Nb2MoAl9 (C2/m, No. 12) was studied in PBEsol+DMFT, where its maximum PM-phase persistent d-shell moment equals 0.390 Bohr magnetons and its largest instantaneous d-shell magnetic moment equals 1.745 Bohr magnetons.
Within PBEsol+DMFT, Cs2KCr3Te6 (C2/m) is found to have a maximum PM-phase persistent d-shell moment of 3.478 Bohr magnetons and a largest instantaneous d-shell magnetic moment of 3.665 Bohr magnetons.
Within PBEsol+DMFT, Rb4RhO5 (I4) is found to have a maximum PM-phase persistent d-shell moment of 1.727 Bohr magnetons and a largest instantaneous d-shell magnetic moment of 2.185 Bohr magnetons.
Within PBEsol+DMFT, Ga(Co) in MnRhCoGe (F-43m, No. 216) (12.5% Ga-doped) is found to have a maximum PM-phase persistent d-shell moment of 3.671 Bohr magnetons and a largest instantaneous d-shell magnetic moment of 3.807 Bohr magnetons.
Within PBEsol+DMFT, Fe7Co (Pmmm) is found to have a maximum PM-phase persistent d-shell moment of 1.941 Bohr magnetons and a largest instantaneous d-shell magnetic moment of 2.414 Bohr magnetons.
Within PBEsol+DMFT, V(Sn)^{×} in TaFe2Sn (Fm-3m, No. 225) (32-atom supercell) (remark: not the ground state) is found to have a maximum PM-phase persistent d-shell moment of 1.308 Bohr magnetons and a largest instantaneous d-shell magnetic moment of 2.146 Bohr magnetons.
Within PBEsol+DMFT, Sc2CrCo3 (C2/m, No. 12) is found to have a maximum PM-phase persistent d-shell moment of 2.947 Bohr magnetons and a largest instantaneous d-shell magnetic moment of 3.333 Bohr magnetons.
Zr substituting for La in LaRuFeP2 (I-4m2) (1 in 5) was studied in PBEsol+DMFT, where its maximum PM-phase persistent d-shell moment equals 0.189 Bohr magnetons and its largest instantaneous d-shell magnetic moment equals 1.692 Bohr magnetons.